Computed values

Bi2Sb2STe5, neutral missing tellurium atom (site 3 of 5) in a sheet, 20-atom supercell | HSE06@PBE (remark: doubtful) | ionization energy 4.95 eV
Ti3GaO (Cmcm, no. 63), niobium-on-titanium substitution (site 2 of 2), sublattice concentration 1/18 | PET-MAD-S 1.6 (machine-learned potential) | substitution energy 0.76 eV
AgBiW2O8 (C2/m, no. 12), neutral interstitial hydrogen atom, 24-atom supercell | AK13 | total spin moment per cell 1 Bohr magnetons | largest single-site spin moment (m_max) 0.851 Bohr magnetons
GaBAs2 (Fmm2, no. 42), neutral arsenic antisite on the gallium site (site 2 of 2), pure-element reservoirs, 32-atom supercell | vdW-DF (remark: doubtful: it includes the strain energy of another functional's geometry) | defect formation enthalpy ΔH_f 2.08 eV
Cs2Cd2OSe2 (P-1, no. 2) | DFT-r2SCAN | volume 29.9 Å3/atom
BaCrP2O7 (P-1, no. 2), gallium-on-chromium substitution, sublattice concentration 1/4 | DFT-PBEsol (remark: doubtful: the cell isn't fully relaxed) | total spin moment per cell 11 Bohr magnetons | largest single-site spin moment (m_max) 3.220 Bohr magnetons
Fe2Ga3 (P-3m1), (0001) surface, 4.9 Å film | DFT-r2SCAN | mean nearest-neighbour (NN) spacing 2.357 angstrom | slab thickness between the outermost nuclei 3.971 angstrom | min. internuclear distance 2.339 angstrom
CaBe2Ge2-type ThCo2P2 | DFT-PBEsol | magnetic moment 0.11 Bohr magnetons per atom